PET-OMat-S (machine-learned potential) gives RuCuAl2 (R3m, rhombohedral) an average volume per atom of 14.1 A^3/atom.